First-principles data

We ran HSE on Zn substituting for Cd (Zn$_{\mathrm{Cd}}$) in CdB$_{2}$GeO$_{6}$ (R-3, rhombohedral) (1-in-4 replacement) (remark: doubtful: it includes the strain energy of another functional's geometry) and found that its energy of substitution is -0.08 eV.

When Pb substituting for Si (Pb$_{\mathrm{Si}}$) (site 2 of 2) in SnSiGe$_{2}$ (P-4m2, tetragonal) (1-in-6 replacement) is calculated with GAM (remark: doubtful: it includes the strain energy of another functional's geometry), the energy of substitution is 0.67 eV.

When I substituting for Se (site 1 of 2) in Hg2Zn2SeTe3 (Pm) (1 in 4) is calculated with r²SCAN, the energy of substitution is 0.64 eV.

We ran GGA-PBEsol on B substituting for C (4-fold site) in SnSi7C2Ge6 (Cm) (1 in 6) and found that its energy of substitution is -0.70 eV.